Computed values

- Mo₂GaC [R3m]: PBEsol a 3.005 Å, cell length c 19.83 Å
- Sc₆Sn₂N [Fm-3m]: r2SCAN-L density of states N(E) averaged over approximately EF ± 0.4 eV 1.085 states/eV per atom
- PbGe₄SeSTe₃ [Cm]: r2SCAN density ρ 6.064 g/cm³, mean nearest-neighbor separation 2.711 Å, a 34.03 Å, unit-cell parameter b 4.131 Å, cell length c 7.785 Å, conventional-cell β 97.06 deg
- Ni₂SbTe₃ [P-3m1], Mn on the Ni site (next to 6 Te), 1 out of 12: OFR2 density of states N(E) averaged over approximately EF ± 0.4 eV 0.509 states/eV per atom, spin polarization near the Fermi level 4.19 %, total spin magnetic moment of the cell 3.846 μB, largest local magnetic moment (spin contribution) 3.710 μB
- post-perovskite MgGeO₃ [Cmcm], Co on the Ge site, 1 out of 6: PBEsol+SOC total spin magnetic moment of the cell 0.994 μB, largest local magnetic moment (spin contribution) 0.662 μB, largest single-atom μ_orb (magnitude) 0.001 μB
- BaAuP [P-3m1], neutral Ba vacancy, 54-atom cell: TM density of states N(E) averaged over approximately EF ± 0.4 eV 0.149 states/eV per atom
- Co₃Ni₂Ag [P-6m2], (11-20) surface plane, film 7.6 angstroms in thickness: HSE06 theoretical band gap 0.00 eV
- Sc₃CoAl₃Sn₂ [P-62m], (10-10) surface plane, film 6.0 angstroms in thickness: r2SCAN+rVV10 density of states N(E) averaged over approximately EF ± 0.2 eV 0.628 states/eV per atom